Computed values

At the r²SCAN ΔSCF on r²SCAN+rVV10 geometries level, a C atom (in C8H19HfN2O2; bonded to 3 H and C; C-C 1.49 Å) of the adsorbed product of the step O-Hf(NEtMe)3* + AcOH → O-Hf(NEtMe)2(OAc)* + HNEtMe (earlier: Hf(NEtMe)4 binds at O-H and loses NEtMe as HNEtMe) on (101) surface of α-cristobalite SiO2 with a single-silanol density of 4.9 nm⁻² (at a coverage of 0.61/nm²) (remark: its lab check passed, but had no case like this; the product may have lower forms) shows a binding energy E_b of the carbon 1s level with respect to the vacuum level of the surface without adsorbates (calibrated to one measured line) of 291.10 eV.